Calculated properties

* HfTiNb4 in Amm2, 1 + 1 superlattice: r2SCAN density 8.938 g/cm³, mean distance to the nearest neighbour 2.732 Å, lattice constant a 4.908 Å, lattice constant b 3.376 Å, lattice constant c 13.41 Å, mean distance from Ti to its 14 nearest neighbours 3.083 Å
* MoWPt4Pd4 in P2/m, 1 + 1 superlattice: TPSS (remark: doubtful: it includes the strain energy of another functional's geometry) energy of formation -0.2 eV per atom